Calculated properties

At the LDA on r2SCAN+rVV10 geometries level, a t-Hf₀.₅Zr₀.₅O₂ (101) slab in vacuum (P42/nmc, 5 cation layers) (Miller indices referred to a 3.6 × 3.6 × 5.2 Å cell, alternating Hf and Zr planes, 4 O adsorbed as peroxide per 45 Å² cell on each surface) (remark: not checked against measurements) shows an energy of the crystal that it was cut from relative to the bulk monoclinic (P21/c) phase of 84.7 meV per cation.

According to PBEsol on r2SCAN+rVV10 geometries, a t-HfO₂ (001) slab in vacuum (P42/nmc, 2 cation layers) (indices w.r.t. 3.6×3.6×5.2 Å cell, O swapped for 2 F on both sides, 2× per side per 25 Å²) (remark: not checked against measurements) has an energy of the crystal that it was cut from relative to the bulk monoclinic (P21/c) phase of 134.8 meV per cation.

According to one-shot HSE06 on r2SCAN+rVV10 orbitals and geometries, a t-ZrO₂ (110) slab in vacuum (P42/nmc, 6 cation layers) (hkl for a 3.6 × 3.6 × 5.2 Å cell, 1 O_ads (peroxo) per 26 Å² cell per side) (remark: not checked against measurements) has an energy of the crystal that it was cut from relative to the bulk monoclinic (P21/c) phase of 96.6 meV per cation.